{"formula": "Pt", "sg": "Fm-3m, cubic", "case": "freestanding 4.07 nm thick membrane with (111) surface orientation, made, number of atomic layers N = 18", "xc": "RPBE on rescaled PBEsol geometries", "remark": "this method missed its lab check on elements' work functions", "Φ [eV]": 5.56}